Compound	Space group	System	Method	Remark	Result	measured
InGa3As4	I-42m	-	CHGNet 0.3.0 (machine-learned potential)	-	atomic volume 25.4 Å³ per atom	-
ZnY3N	Pm-3m	-	TM	-	atomic volume 21.4 Å³ per atom	-
CsInBr2	R-3m	+2.25% biaxial strain in the (0001) plane	r2SCAN	-	lowest ω_opt(Γ) (< 0 if imaginary) 16.02 cm-1; mean high-frequency relative permittivity 3.420; orientationally averaged refractive index in the long-wavelength limit 1.849; signed birefringence (nε − nω) -0.113	-
Ag2CdVTe4	I-42m	-1.5% uniaxial strain along [001]	PBEsol+DMFT	-	long-time d-shell moment in the paramagnet (maximum over sites) 1.402 μ_B; instantaneous d-shell moment (maximum over sites) 2.233 μ_B; effective mass enhancement 2.404	-
LiSiNO	R3m	-	r2SCAN	-	ρ_calc 2.857 g/cm³; mean nearest-neighbour distance 1.711 Å; unit-cell parameter a 2.917 Å; lattice parameter c 15.39 Å; average Si-site bond length (4 nearest neighbors) 1.739 Å	-
NbSbP2O10	P4mm	-	AK13	doubtful	hole effective mass (harmonic mean over directions) 3.169 m_e	-
AgNiP	P-6m2	-	GAM	doubtful: it relaxed to a cell whose proportions differ from the given one's by over 8%; without LO-TO splitting	highest optical phonon frequency at Γ 391 cm-1	-
La2NdYPd4	Cm	-	PET-OMat-S (machine-learned potential)	-	formation energy per atom -0.84 eV per atom	-
ZnBiBr	Cmcm	-	optPBE-vdW	-	formation energy per atom -0.49 eV per atom	-
Sr2PtZn	P4/mmm	-	PBEsol	without LO-TO splitting	highest optical phonon frequency at Γ 153 cm-1	-
Sr2IrGa	R3m	-	r2SCAN	-	N(E) within ~0.2 eV of EF 0.656 states/eV per atom; ħω_p (directional average) 3.327 eV; Drude ħω_p (ab-plane component) 3.612 eV; Drude plasma energy ħω_p along the c axis 2.664 eV; mean ρ0 × λ over crystal directions 22.65 10⁻¹⁶ Ω m²; in-plane ρλ product 20.15 10⁻¹⁶ Ω m²	-
cubic Mg2Si	-	+3% shear strain between [001] and [110]	HSE06	-	calculated smallest direct gap 2.409 eV	unstrained Mg2Si (antifluorite, Fm-3m): smallest direct gap = 2.27 eV (E0 transition at k = 0, tentative assignment, electroreflectance)